Relaxed structures from a DFT study of C on Se's site in MgZn3Se4 (P-43m)

They can include metastable forms and reference structures, such as a clean host or a free molecule. Learned potentials proposed many of the starting structures, and made any amorphous part.

A periodic cell (CMg12Se47Zn36, atomic moments summing to 1.2 μB), relaxed in r2SCAN with forces of up to 0.11 eV/Å left:
96
Lattice="5.7376 11.4751 5.7376 5.7376 5.7376 -11.4751 -5.7376 11.4751 -5.7376" pbc="T T T"
Mg 0.189 17.42 -16.996
C 1.538 18.71 -15.626
Zn 0.004 14.358 -14.338
Zn 2.855 22.93 -14.326
Se 1.487 15.793 -13.013
Se 4.21 18.624 -12.998
Se 4.265 24.41 -12.937
Zn 2.848 14.379 -11.517
Mg 0 17.205 -11.511
Zn 2.869 20.055 -11.508
Mg 5.733 22.934 -11.469
Se 4.295 9.977 -10.022
Se 7.207 12.939 -9.999
Se 1.458 12.951 -10.002
Se -1.471 15.731 -10.005
Se 4.258 15.741 -10.008
Se 1.459 18.665 -10.013
Se 7.214 18.657 -9.996
Se 4.255 21.454 -10.018
Zn 5.925 8.438 -8.938
Zn 2.886 11.46 -8.62
Zn -0.035 14.327 -8.572
Zn 5.732 14.345 -8.611
Zn 2.848 17.196 -8.604
Zn 8.637 17.213 -8.568
Zn 0 20.059 -8.601
Zn 5.726 20.059 -8.609
Zn 2.864 22.938 -8.617
Se 4.342 7.21 -7.307
Se 7.185 9.916 -7.288
Se 1.482 9.988 -7.219
Se 4.274 12.935 -7.207
Se 1.449 15.729 -7.185
Se 7.205 15.747 -7.2
Se 4.248 18.665 -7.2
Se 1.464 21.471 -7.205
Se 7.197 21.467 -7.211
Se 4.264 24.415 -7.216
Se -1.539 12.935 -7.134
Se 10.067 18.658 -7.137
Zn 2.927 8.579 -5.792
Mg 5.763 11.431 -5.784
Zn -2.869 8.617 -5.734
Mg 0.002 11.448 -5.746
Zn 2.86 14.324 -5.731
Zn 8.641 14.378 -5.738
Mg -0.041 17.17 -5.7
Mg 5.726 17.204 -5.734
Zn 2.845 20.062 -5.724
Zn 8.604 20.073 -5.747
Mg 5.724 22.94 -5.734
Zn -3.061 14.174 -5.53
Se 1.497 7.194 -4.276
Se -1.492 10.026 -4.262
Se 4.286 9.985 -4.284
Se 1.462 12.925 -4.264
Se 7.221 12.937 -4.302
Se 4.258 15.73 -4.269
Se 10.07 15.798 -4.291
Se 7.198 18.67 -4.274
Se 4.249 21.472 -4.257
Se -1.533 15.662 -4.249
Se 1.433 18.675 -4.238
Zn -3.042 11.666 -3.155
Zn -0.002 8.613 -2.884
Zn 2.875 11.454 -2.885
Zn 5.744 14.325 -2.887
Zn 2.856 17.195 -2.863
Zn 8.62 17.2 -2.88
Zn 5.73 20.063 -2.869
Zn -0.002 2.874 -2.837
Zn 2.87 5.705 -2.844
Zn -0.019 14.305 -2.835
Zn -0.006 20.116 -2.816
Zn 2.854 22.935 -2.844
Se -1.474 7.208 -1.483
Se 1.477 9.999 -1.47
Se 4.278 12.924 -1.48
Se 1.462 15.718 -1.461
Se 7.21 15.733 -1.483
Se 4.257 18.672 -1.464
Se 1.48 4.213 -1.405
Se 4.268 7.19 -1.448
Se 1.438 21.544 -1.385
Mg -0.007 5.745 -0.01
Zn 2.868 8.605 0.011
Mg -0.018 11.471 -0.02
Mg 5.744 11.472 0.008
Zn 2.876 14.314 -0.001
Zn 8.596 14.328 0.002
Mg 5.742 17.199 -0.001
Se 4.276 10.011 1.482
Se 7.204 12.94 1.483
Se 4.269 15.727 1.475
Se 1.461 18.678 1.463
Zn 2.859 17.206 2.859

A periodic cell (CMg12Se47Zn36, charge +2, atomic moments summing to 1.1 μB), relaxed in r2SCAN:
96
Lattice="5.7376 11.4751 5.7376 5.7376 5.7376 -11.4751 -5.7376 11.4751 -5.7376" pbc="T T T"
Mg 0.032 17.277 -16.896
C 1.01 17.868 -14.813
Se 0.981 16.419 -13.606
Se 4.239 12.944 -12.935
Se 4.207 24.403 -12.933
Zn 2.857 20.146 -11.458
Mg 5.709 22.966 -11.462
Zn 2.869 8.595 -11.438
Mg 5.719 11.436 -11.436
Mg -0.176 17.394 -11.39
Zn 3.18 14.043 -11.112
Se 1.45 12.883 -9.973
Se 7.172 12.961 -10.018
Se -1.482 15.738 -10.014
Se 4.248 15.829 -9.989
Se 1.458 18.716 -10.015
Se 7.204 18.692 -9.955
Se 4.254 21.503 -9.98
Se 7.177 24.456 -9.977
Se 4.365 9.859 -9.948
Zn 5.448 25.737 -8.868
Zn 2.922 11.374 -8.585
Zn 8.535 11.492 -8.608
Zn 0.033 14.379 -8.609
Zn 5.728 14.37 -8.61
Zn 2.808 17.267 -8.557
Zn 5.706 20.076 -8.588
Zn 8.526 22.926 -8.56
Zn 2.819 22.959 -8.599
Zn 5.764 8.259 -8.549
Zn 8.624 17.227 -8.543
Se 7.167 9.887 -7.297
Se -1.482 12.932 -7.253
Se 4.028 7.22 -7.153
Se 1.395 10.049 -7.223
Se 4.263 12.937 -7.239
Se 1.444 15.766 -7.178
Se 7.138 15.782 -7.225
Se 4.22 18.71 -7.185
Se 1.427 21.495 -7.208
Se 7.178 21.46 -7.159
Se 4.244 24.454 -7.205
Se 10.067 18.656 -7.088
Zn -2.536 14.729 -6.122
Mg 5.703 11.4 -5.798
Zn 2.877 14.342 -5.753
Zn 8.447 14.296 -5.804
Zn 2.72 8.687 -5.697
Mg 0.003 11.523 -5.732
Mg 5.682 17.231 -5.727
Mg 0.013 17.282 -5.692
Zn 2.814 20.104 -5.724
Mg 5.69 22.944 -5.75
Se 9.762 15.761 -4.356
Se 1.383 7.225 -4.253
Se -1.48 10.045 -4.278
Se 4.22 10.007 -4.276
Se 7.126 12.893 -4.291
Se 1.475 12.964 -4.276
Se -1.483 15.76 -4.255
Se 4.231 15.753 -4.263
Se 7.128 18.716 -4.266
Se 4.199 21.523 -4.259
Se 1.438 18.75 -4.194
Zn -2.631 11.759 -3.058
Zn 2.848 5.802 -2.906
Zn 5.699 8.626 -2.869
Zn 2.856 11.483 -2.867
Zn 5.662 14.303 -2.886
Zn 0.083 14.396 -2.875
Zn 2.862 17.249 -2.862
Zn 5.67 20.114 -2.874
Zn 2.757 22.94 -2.877
Zn -0.006 8.652 -2.819
Zn 8.433 17.195 -2.848
Zn -0.057 20.135 -2.786
Se 1.415 4.307 -1.528
Se 4.25 7.214 -1.463
Se 1.463 10.019 -1.45
Se -1.419 13.043 -1.466
Se 4.214 12.947 -1.444
Se 7.098 15.712 -1.448
Se 1.472 15.794 -1.444
Se 4.233 18.724 -1.439
Se 1.39 21.583 -1.343
Zn 2.871 8.625 0.025
Mg 0.028 11.509 0.002
Mg 5.697 11.478 0.001
Zn 2.831 14.351 0.028
Zn 8.55 14.367 -0.006
Mg 5.663 17.212 0.02
Zn 2.815 20.113 -0.013
Se 4.251 10.025 1.504
Se 7.161 12.961 1.462
Se 4.212 15.758 1.516
Zn 5.664 14.301 2.862

A periodic cell (CMg12Se47Zn36, charge +4), relaxed in r2SCAN:
96
Lattice="5.7376 11.4751 5.7376 5.7376 5.7376 -11.4751 -5.7376 11.4751 -5.7376" pbc="T T T"
Zn 0.02 14.308 -14.327
Zn 2.883 17.231 -14.078
Se 4.264 12.909 -12.941
Se 1.467 15.706 -12.905
Se 4.274 18.715 -12.914
Se 4.218 24.353 -12.901
Zn 2.928 14.328 -11.436
Mg 0.023 17.216 -11.438
Mg 5.74 17.199 -11.443
Zn 2.857 20.07 -11.386
Se 4.261 9.982 -10.083
Se 1.487 12.924 -10.054
Se -1.467 15.732 -10.033
Se 4.278 15.742 -9.989
Se 1.479 18.661 -9.979
Se 4.278 21.474 -10.008
Zn -2.516 11.828 -8.963
Zn 2.889 11.497 -8.666
Zn 0.138 14.433 -8.7
Zn 8.539 11.462 -8.638
Zn 5.727 14.331 -8.604
Zn 2.908 17.228 -8.586
Zn 8.55 17.193 -8.6
Zn 0.003 20.064 -8.614
Zn 5.73 20.062 -8.621
Zn 2.878 22.935 -8.625
Zn 5.339 8.937 -8.253
Se 1.533 9.948 -7.289
Se -1.314 12.997 -7.256
Se 4.234 7.126 -7.2
Se 7.221 9.95 -7.221
Se 4.29 12.893 -7.234
Se 1.519 15.748 -7.204
Se 7.192 15.729 -7.212
Se 4.279 18.698 -7.191
Se 1.466 21.475 -7.244
Se 7.209 21.456 -7.233
Se 4.294 24.379 -7.224
Zn -2.482 14.746 -6.126
Se -3.704 10.607 -5.954
Mg 0.211 11.518 -5.872
Zn 2.898 14.297 -5.78
Mg 0.059 17.218 -5.755
Mg 5.707 17.181 -5.758
Zn 8.553 20.049 -5.783
Zn 2.847 20.105 -5.8
Mg 5.763 22.912 -5.769
Zn 2.91 25.827 -5.812
Zn 2.874 8.589 -5.714
Mg 5.75 11.455 -5.734
Zn 8.516 14.314 -5.742
Mg 11.115 17.235 -5.65
Se -1.178 9.682 -4.489
C -2.693 10.821 -4.439
Se 1.449 7.182 -4.298
Se 4.282 9.975 -4.291
Se 1.501 12.917 -4.269
Se 7.201 12.903 -4.268
Se 4.277 15.668 -4.318
Se 7.207 18.643 -4.322
Se 1.499 18.698 -4.251
Se 4.263 21.453 -4.274
Se -1.442 15.741 -4.249
Se 9.941 15.654 -4.206
Zn -0.381 19.703 -3.197
Zn 2.836 17.062 -2.953
Zn 2.909 5.764 -2.917
Zn 2.917 11.45 -2.892
Zn 0.04 14.295 -2.893
Zn 5.715 14.281 -2.889
Zn 8.517 17.181 -2.877
Zn 5.789 20.063 -2.933
Zn 0.23 8.424 -2.609
Se 4.335 18.527 -1.662
Se 1.454 4.292 -1.524
Se 4.283 7.192 -1.464
Se 4.271 12.908 -1.47
Se 1.468 15.692 -1.484
Se 7.192 15.686 -1.497
Se 1.519 10.044 -1.427
Mg 0.037 5.75 0.02
Zn 2.893 8.601 -0.008
Mg 5.761 11.444 -0.044
Zn 2.873 14.289 -0.017
Mg 0.014 17.142 -0.021
Mg 5.75 17.141 -0.032
Zn 3.047 19.578 -0.016
Se 7.205 12.959 1.414
Se 4.27 15.713 1.438
Se 1.483 7.227 1.463
Se 4.27 10.037 1.466
Se 1.471 12.937 1.469
Se 1.475 18.616 1.476
Zn 5.756 14.352 2.809
Zn 2.903 17.137 2.867
Se 4.271 12.967 4.211

A periodic cell (CMg12Se47Zn36, charge -1, atomic moments summing to 0.6 μB), relaxed in r2SCAN:
96
Lattice="5.7376 11.4751 5.7376 5.7376 5.7376 -11.4751 -5.7376 11.4751 -5.7376" pbc="T T T"
Mg 0.252 17.484 -16.953
Zn 0.017 14.383 -14.325
Se 1.496 15.789 -12.981
Zn 2.902 8.628 -11.459
Mg -0.003 11.471 -11.466
Zn 2.846 14.364 -11.505
Mg -0.004 17.198 -11.501
Zn 2.878 20.074 -11.526
Se 4.318 9.97 -9.986
Se 1.47 12.943 -10.002
Se -1.47 15.737 -10.005
Se 4.269 15.741 -10.01
Se 1.473 18.676 -10.021
Se 4.271 21.464 -10.021
Se 7.206 24.426 -10.002
Zn 5.947 8.318 -8.888
Zn 2.913 5.739 -8.587
Zn 2.895 11.439 -8.627
Zn -2.852 11.478 -8.559
Zn -0.033 14.319 -8.58
Zn 5.747 14.341 -8.612
Zn 2.855 17.201 -8.614
Zn 8.656 17.224 -8.553
Zn 0 20.065 -8.615
Zn 5.733 20.071 -8.605
Zn 2.876 22.941 -8.621
Zn 8.601 22.946 -8.607
Se 7.181 9.922 -7.283
Se 4.319 7.223 -7.246
Se 1.47 9.999 -7.208
Se 4.281 12.933 -7.208
Se -1.505 12.962 -7.155
Se 1.457 15.742 -7.197
Se 7.218 15.748 -7.196
Se 4.258 18.671 -7.198
Se 1.47 21.475 -7.213
Se 7.204 21.472 -7.202
Se 4.273 24.417 -7.217
Se 10.08 18.67 -7.127
Zn 2.895 8.581 -5.77
Mg 5.776 11.428 -5.788
Mg 0.007 5.731 -5.737
Zn -2.853 8.644 -5.717
Mg -0.026 11.46 -5.742
Zn 2.866 14.327 -5.744
Zn 8.668 14.387 -5.731
Mg -0.046 17.17 -5.704
Mg 5.744 17.214 -5.726
Zn 2.851 20.066 -5.723
Zn 2.868 25.802 -5.732
Zn -3.136 14.06 -5.517
Se 1.474 7.204 -4.268
Se 4.281 10.003 -4.283
Se 1.458 12.94 -4.271
Se 7.234 12.945 -4.304
Se -1.537 15.664 -4.292
Se 4.262 15.738 -4.269
Se 10.092 15.819 -4.289
Se 7.221 18.675 -4.264
Se 4.255 21.47 -4.257
Se -1.506 10.051 -4.239
C -4.19 13.003 -4.195
Se 1.433 18.683 -4.241
Zn -3.119 11.707 -3.123
Zn -0.029 8.624 -2.89
Zn 2.864 11.465 -2.885
Zn -0.045 14.334 -2.861
Zn 5.75 14.328 -2.887
Zn -2.864 17.158 -2.866
Zn 2.855 17.204 -2.862
Zn 5.738 20.065 -2.864
Zn 0.012 2.89 -2.829
Zn 2.848 5.7 -2.841
Zn 0.007 20.126 -2.804
Se -1.47 7.202 -1.469
Se 4.271 7.197 -1.463
Se 1.469 10.003 -1.472
Se -1.515 12.899 -1.518
Se 4.277 12.933 -1.478
Se 1.455 15.728 -1.467
Se 7.215 15.73 -1.481
Se -1.468 18.672 -1.469
Se 4.256 18.678 -1.46
Se 1.494 4.229 -1.418
Se 1.448 21.559 -1.379
Mg -0.001 5.712 -0.004
Zn 2.867 8.604 0.007
Mg -0.019 11.484 -0.023
Mg 5.748 11.474 0.007
Zn 2.869 14.333 -0.004
Mg 0.008 17.215 0.008
Se 1.476 7.197 1.472
Se 4.277 10.01 1.483
Se 1.482 12.928 1.483
Se 7.205 12.938 1.488
Se 4.269 15.734 1.47

A periodic cell (CMg12Se47Zn36, charge +1, atomic moments summing to 0.5 μB), relaxed in r2SCAN:
96
Lattice="5.7376 11.4751 5.7376 5.7376 5.7376 -11.4751 -5.7376 11.4751 -5.7376" pbc="T T T"
Zn 2.882 11.522 -14.314
Zn 0.022 14.375 -14.304
Se 1.548 15.811 -13.048
Se 4.217 24.381 -12.9
Zn -2.84 14.394 -11.45
Zn 2.937 14.411 -11.543
Mg 0.109 17.22 -11.499
Zn 2.915 20.034 -11.49
Mg -0.03 11.511 -11.419
Mg 5.621 6.075 -11.186
Se 1.538 12.997 -10.081
Se 4.269 10.058 -10.048
Se -1.387 15.786 -10.034
Se 4.305 15.795 -10.027
Se 1.507 18.701 -9.989
Se 7.192 18.715 -10.008
Se 4.278 21.496 -10.018
Zn 0.175 14.465 -8.679
Zn -0.003 8.656 -8.562
Zn 2.871 11.562 -8.62
Zn -2.689 11.706 -8.561
Zn 5.748 14.383 -8.621
Zn 2.949 17.27 -8.591
Zn 8.577 17.282 -8.558
Zn 0.028 20.084 -8.586
Zn 5.759 20.133 -8.588
Zn 2.908 22.983 -8.597
Zn 5.374 8.986 -8.247
Se -1.177 13.065 -7.258
Se 4.269 7.179 -7.183
Se 1.546 10.019 -7.222
Se 7.218 10.032 -7.176
Se 4.304 12.974 -7.206
Se 1.568 15.813 -7.191
Se 7.194 15.789 -7.199
Se 4.295 18.751 -7.168
Se 9.997 18.772 -7.178
Se 1.492 21.512 -7.205
Se 7.185 21.556 -7.18
Se 4.282 24.457 -7.184
Se -3.762 10.765 -6.464
Zn -2.967 13.955 -5.773
Mg -0.015 5.81 -5.707
Zn 2.872 8.615 -5.685
Mg 0.112 11.492 -5.738
Mg 5.768 11.549 -5.685
Zn 2.913 14.376 -5.718
Zn 8.595 14.428 -5.73
Mg -0.03 17.116 -5.718
Mg 5.728 17.251 -5.715
Zn 2.872 20.142 -5.719
Zn 8.532 20.129 -5.739
Zn -2.701 8.664 -5.522
C -3.655 12.177 -5.057
Se 4.304 10.02 -4.26
Se 1.512 12.995 -4.251
Se -1.576 15.617 -4.331
Se 1.467 18.67 -4.261
Se 1.554 7.159 -4.222
Se -1.187 9.973 -4.171
Se 7.245 13.017 -4.233
Se 4.28 15.796 -4.23
Se 10.016 15.8 -4.234
Se 7.181 18.73 -4.248
Se 4.23 21.522 -4.189
Zn -2.971 11.469 -3.277
Zn -0.345 19.759 -3.159
Zn 0.025 2.947 -2.857
Zn 2.903 11.511 -2.874
Zn -0.052 14.348 -2.868
Zn -2.875 17.156 -2.942
Zn 8.544 17.228 -2.869
Zn 2.952 5.685 -2.812
Zn 0.156 8.546 -2.771
Zn 5.743 14.393 -2.831
Zn 2.869 17.218 -2.802
Se -1.586 12.901 -1.608
Se 1.448 15.739 -1.468
Se 1.552 4.194 -1.408
Se -1.404 7.194 -1.443
Se 4.313 7.212 -1.424
Se 1.543 10.05 -1.427
Se 4.29 12.976 -1.438
Se 7.202 15.794 -1.421
Se 4.228 18.763 -1.436
Mg -0.034 11.545 -0.077
Mg 0.102 5.739 -0.01
Zn 2.904 8.64 0.013
Mg 5.804 11.525 0.012
Zn 2.879 14.382 0.021
Mg 0.046 17.221 0.023
Se 1.5 7.242 1.48
Se 4.285 10.092 1.503
Se 7.247 12.994 1.513
Se 4.267 15.79 1.49
Se 1.489 18.729 1.483

A periodic cell (CMg12Se47Zn36, charge +3, atomic moments summing to 0.5 μB), relaxed in r2SCAN:
96
Lattice="5.7376 11.4751 5.7376 5.7376 5.7376 -11.4751 -5.7376 11.4751 -5.7376" pbc="T T T"
Zn 0.043 14.316 -14.312
Zn 2.83 17.246 -14.302
Se 1.497 15.752 -12.962
Se 4.226 24.369 -12.896
Mg 0.002 11.454 -11.452
Zn -2.818 14.307 -11.48
Zn 2.943 14.373 -11.488
Mg 0.054 17.224 -11.474
Zn 2.888 20.049 -11.44
Se 4.292 10.005 -10.101
Se 1.519 12.97 -10.086
Se -1.443 15.77 -10.054
Se 4.3 15.771 -10.014
Se 1.492 18.678 -9.998
Se 4.281 21.467 -10.026
Se 7.216 24.356 -9.992
Zn 2.907 11.526 -8.692
Zn 0.174 14.483 -8.733
Zn 0.041 8.612 -8.641
Zn 8.553 11.472 -8.646
Zn -2.661 11.651 -8.563
Zn 5.748 14.361 -8.626
Zn 8.555 17.23 -8.614
Zn 2.936 17.259 -8.606
Zn 0.022 20.08 -8.62
Zn 5.747 20.094 -8.603
Zn 2.893 22.936 -8.627
Zn 5.352 8.937 -8.277
Se 1.567 9.994 -7.308
Se 4.313 12.917 -7.257
Se -1.196 13.064 -7.265
Se 4.251 7.142 -7.201
Se 7.227 9.961 -7.231
Se 1.562 15.784 -7.218
Se 7.214 15.75 -7.213
Se 4.293 18.724 -7.18
Se 1.487 21.483 -7.231
Se 7.211 21.473 -7.195
Se 4.303 24.384 -7.217
Se -3.639 10.554 -6.333
Zn -2.431 14.738 -6.136
Mg 11.194 17.034 -5.86
Mg 0.207 11.512 -5.839
Zn 2.918 14.311 -5.794
Mg 0.089 17.235 -5.76
Zn 8.576 20.049 -5.758
Zn 2.883 20.14 -5.752
Zn 2.876 8.617 -5.736
Mg 5.765 11.475 -5.744
Zn 8.543 14.348 -5.72
Mg 5.728 17.205 -5.749
C -2.657 11.028 -4.71
Se -1.168 9.746 -4.585
Se 1.468 7.221 -4.301
Se 4.3 9.99 -4.296
Se 1.542 12.934 -4.274
Se 7.214 12.922 -4.263
Se 4.302 15.682 -4.314
Se -1.419 15.773 -4.254
Se 7.217 18.658 -4.29
Se 9.982 15.686 -4.205
Se 1.516 18.707 -4.236
Se 4.25 21.497 -4.202
Zn -0.378 19.71 -3.203
Zn 2.921 5.79 -2.927
Zn 2.953 11.479 -2.881
Zn 0.051 14.294 -2.906
Zn 5.745 14.316 -2.863
Zn 2.876 17.076 -2.928
Zn 8.537 17.18 -2.869
Zn 0.15 8.522 -2.711
Se 4.34 18.536 -1.617
Se 1.491 4.291 -1.53
Se -1.454 7.196 -1.487
Se 4.301 7.205 -1.469
Se 1.519 10.055 -1.461
Se -1.494 12.944 -1.532
Se 1.475 15.695 -1.484
Se 7.227 15.685 -1.451
Se 4.31 12.923 -1.445
Mg 0.063 5.766 -0.021
Zn 2.89 8.616 -0.04
Mg -0.001 11.492 -0.022
Mg 5.806 11.465 -0.004
Zn 2.888 14.308 -0.007
Mg 0.028 17.152 -0.016
Mg 5.766 17.159 -0.006
Zn 3 19.67 -0.03
Se 1.495 7.236 1.448
Se 4.269 10.046 1.458
Se 7.268 12.897 1.512
Se 1.458 12.955 1.456
Se 4.287 15.716 1.461
Zn 5.781 14.327 2.808
Zn 2.895 17.149 2.877
Se 4.284 12.963 4.23

A periodic cell (CMg6Se23Zn18, charge +2, atomic moments summing to 1.1 μB), relaxed in r2SCAN with forces of up to 0.14 eV/Å left:
48
Lattice="-5.7376 -5.7376 5.7376 -5.7376 5.7376 5.7376 -5.7376 0 -11.4751" pbc="T T T"
Se -6.944 1.135 -7.58
Zn -8.196 -2.498 -6.157
Mg -5.516 -0.061 -5.758
Zn -8.859 3.193 -5.561
Mg -11.595 -5.496 -5.32
Se -9.912 1.423 -4.358
Se -7.114 -1.456 -4.323
C -11.508 -4.497 -3.314
Zn -11.349 -2.511 -3.103
Zn -11.426 2.784 -2.98
Zn -8.475 0.045 -2.91
Zn -2.774 -0.038 -2.841
Se -9.885 -1.457 -1.562
Se -4.25 -1.475 -1.518
Se -12.876 1.431 -1.52
Se -7.104 1.455 -1.5
Se -9.925 4.122 -1.52
Se -15.853 -1.24 -1.339
Mg -11.362 0.01 -0.069
Zn -8.538 -2.904 -0.046
Mg -5.662 0.001 0.003
Zn -8.492 2.799 0.018
Se -9.877 -4.295 1.44
Se -12.794 -1.528 1.382
Se -7.156 -1.503 1.407
Se -9.929 1.427 1.425
Se -7.147 4.28 1.44
Se -4.245 1.524 1.497
Zn -3.007 -0.194 2.682
Zn -11.341 -2.954 2.849
Zn -5.776 -2.954 2.813
Zn -8.544 -0.062 2.811
Zn -11.36 2.835 2.787
Zn -5.71 2.943 2.912
Zn -13.948 -0.384 3.144
Se -9.975 -1.467 4.217
Se -12.894 1.47 4.174
Se -7.183 1.461 4.174
Se -7.16 -4.273 4.33
Se -4.333 -1.516 4.257
Zn -8.621 2.792 5.612
Zn -8.607 -2.865 5.695
Mg -11.428 -0.001 5.698
Mg -5.759 0.058 5.677
Se -7.278 -1.348 7.15
Se -7.247 4.104 7.144
Se -10.004 1.473 7.166
Zn -8.678 0.052 8.619

A periodic cell (CMg12Se47Zn36, charge +4), relaxed in r2SCAN:
96
Lattice="5.7376 11.4751 5.7376 5.7376 5.7376 -11.4751 -5.7376 11.4751 -5.7376" pbc="T T T"
C 0.107 16.737 -15.283
Se 1.065 16.255 -13.752
Mg 5.729 22.903 -11.473
Mg -0.139 17.311 -11.435
Zn 2.819 20.071 -11.43
Zn 3.225 14 -11.088
Se 4.219 10.066 -10.052
Se 1.428 12.934 -9.97
Se 7.199 12.978 -10.002
Se -1.457 15.722 -10.018
Se 4.278 15.812 -9.994
Se 1.451 18.633 -10.024
Se 4.261 21.454 -10.014
Se 7.21 24.386 -9.997
Zn 0.026 14.389 -8.582
Zn 5.736 14.375 -8.598
Zn 2.826 17.209 -8.555
Zn 5.722 20.052 -8.606
Zn 2.833 22.853 -8.623
Zn 8.592 22.885 -8.58
Zn 5.563 25.353 -8.589
Zn 2.849 11.504 -8.54
Zn 2.598 5.955 -8.42
Zn 5.339 9.008 -8.258
Se 1.427 10.029 -7.217
Se 7.219 10.012 -7.207
Se -1.469 12.916 -7.246
Se 4.295 12.958 -7.197
Se 1.457 15.745 -7.162
Se 7.181 15.815 -7.236
Se 4.241 18.682 -7.217
Se 9.993 18.708 -7.178
Se 1.434 21.443 -7.223
Se 7.184 21.46 -7.205
Se 4.131 7.298 -7.116
Se 4.159 24.268 -7.068
Zn 8.332 14.096 -6.077
Zn -2.506 14.722 -6.121
Mg -5.645 11.576 -5.862
Zn 2.845 20.075 -5.754
Zn 2.825 2.873 -5.692
Mg 0.046 11.536 -5.741
Mg 5.757 11.509 -5.684
Zn 2.892 14.351 -5.724
Mg 0.025 17.25 -5.699
Mg 5.679 17.221 -5.732
Zn 8.561 20.082 -5.734
Mg 5.753 22.861 -5.683
Zn 2.748 8.728 -5.627
Se 1.451 7.195 -4.252
Se -1.382 9.956 -4.327
Se 1.511 12.948 -4.263
Se 4.25 15.763 -4.261
Se 7.136 18.72 -4.283
Se 4.231 21.454 -4.258
Se 4.278 10.033 -4.246
Se 7.259 12.996 -4.237
Se -1.463 15.732 -4.246
Se 1.477 18.705 -4.245
Se 10.015 15.728 -4.027
Zn 2.903 5.779 -2.89
Zn 5.708 8.585 -2.868
Zn 0.099 14.355 -2.889
Zn 5.685 14.373 -2.881
Zn 2.86 17.227 -2.867
Zn -0.002 20.108 -2.906
Zn 2.831 22.941 -2.929
Zn 0.075 8.601 -2.825
Zn 2.896 11.495 -2.839
Zn 5.663 20.094 -2.833
Zn -2.39 11.335 -2.722
Se 1.438 4.294 -1.524
Se -1.491 7.219 -1.49
Se 4.273 7.194 -1.451
Se 1.501 10.015 -1.456
Se 4.283 12.966 -1.466
Se 7.183 15.728 -1.451
Se 1.482 15.757 -1.467
Se -1.432 18.654 -1.5
Se 1.482 21.481 -1.465
Se -1.413 13.016 -1.434
Se 4.248 18.67 -1.433
Mg 0.038 5.767 -0.006
Zn 2.896 8.612 0.009
Mg 0.076 11.49 0.012
Mg 5.735 11.47 -0.029
Zn 2.867 14.34 -0.011
Mg 5.708 17.207 0.03
Zn 2.85 20.075 -0.007
Se 4.282 10.022 1.462
Se 7.174 12.942 1.467
Se 1.491 12.964 1.485
Se 4.252 15.738 1.478
Zn 2.853 5.764 2.819
Zn 2.901 11.486 2.831
Zn 5.711 14.329 2.835

A periodic cell (CMg12Se47Zn36, charge +4), relaxed in r2SCAN:
96
Lattice="5.7376 11.4751 5.7376 5.7376 5.7376 -11.4751 -5.7376 11.4751 -5.7376" pbc="T T T"
Se 0.931 16.989 -13.774
Zn 2.856 20.125 -11.419
Mg -0.015 17.095 -11.248
Zn 3.241 13.996 -11.086
Se 4.265 10.033 -10.016
Se 1.442 12.9 -9.99
Se 4.277 15.822 -10.002
Se 1.472 18.672 -10.012
Se 7.211 18.717 -10
Se 4.274 21.495 -9.983
Se 7.203 24.418 -9.955
Se -1.488 15.626 -9.919
Zn 5.33 25.445 -8.915
Zn 5.811 8.922 -8.62
Zn 5.762 14.388 -8.608
Zn 5.721 20.066 -8.597
Zn 2.791 22.884 -8.608
Zn 8.592 22.887 -8.557
Zn 2.881 11.498 -8.543
Zn 0.049 14.305 -8.528
Zn 2.852 17.238 -8.539
C 5.635 7.057 -8.045
Se 1.444 10.023 -7.227
Se 7.294 10.102 -7.195
Se -1.451 12.872 -7.187
Se 4.283 12.988 -7.225
Se 1.469 15.746 -7.185
Se 7.192 15.789 -7.227
Se 4.255 18.703 -7.192
Se 9.997 18.729 -7.212
Se 1.435 21.447 -7.204
Se 7.207 21.45 -7.18
Se 4.194 24.366 -7.156
Se 4.053 6.907 -7.031
Zn -2.499 14.711 -6.127
Mg 11.144 16.888 -6.047
Mg 5.714 11.508 -5.752
Zn 8.447 14.232 -5.845
Mg 0.051 11.48 -5.686
Zn 2.906 14.375 -5.729
Mg 5.705 17.223 -5.741
Mg 0.043 17.252 -5.719
Zn 2.847 20.084 -5.734
Zn 8.592 20.054 -5.717
Mg 5.733 22.898 -5.747
Zn 2.711 8.817 -5.588
Se 1.48 7.187 -4.282
Se 4.296 10.016 -4.264
Se 1.521 12.951 -4.274
Se 9.831 15.663 -4.323
Se -1.45 15.751 -4.265
Se 4.248 21.487 -4.266
Se -1.437 9.964 -4.248
Se 7.165 12.919 -4.247
Se 4.276 15.759 -4.25
Se 1.492 18.694 -4.243
Se 7.174 18.698 -4.245
Zn 8.308 17 -2.99
Zn 2.901 5.773 -2.87
Zn 5.718 8.577 -2.855
Zn 2.895 11.498 -2.85
Zn 5.664 14.295 -2.873
Zn 0.157 14.418 -2.911
Zn 2.904 17.243 -2.864
Zn 0.017 20.073 -2.888
Zn 5.679 20.094 -2.857
Zn 2.853 22.969 -2.915
Zn 0.088 8.6 -2.814
Zn -2.399 11.546 -2.813
Se 1.447 4.298 -1.514
Se -1.463 7.21 -1.483
Se 4.271 7.198 -1.456
Se 1.506 10.019 -1.467
Se 1.522 15.79 -1.459
Se -1.449 18.692 -1.47
Se 1.516 21.478 -1.463
Se 4.256 12.933 -1.435
Se -1.352 13.098 -1.425
Se 7.113 15.673 -1.415
Se 4.266 18.706 -1.431
Mg 0.04 5.762 0.003
Zn 2.906 8.632 0.011
Mg 0.071 11.498 -0.003
Mg 5.733 11.456 -0.005
Zn 8.564 14.334 0.024
Zn 2.872 14.355 0.001
Mg 0.003 17.19 -0.009
Mg 5.693 17.221 0.015
Zn 2.833 20.053 0.01
Se 1.473 7.251 1.448
Se 4.284 10.015 1.492
Se 7.184 12.936 1.47
Se 4.259 15.756 1.489
Zn 2.904 5.836 2.811
Zn 2.857 11.496 2.826
Zn 5.736 14.342 2.823
